Calculated properties

Crystal	Symmetry	System	Theory	Result
UIrSi₃ (uranium iridium silicide)	I4mm	(100) slab, 4.1 Å thick film	DFT (PBEsol)	vacuum work function 4.5 eV
Ag2Te2Se	C2/m	(100) surface, 13.8 Å film	HISS	electronic DOS in a window of about ±0.2 eV centered on the Fermi energy 0.303 states/eV per atom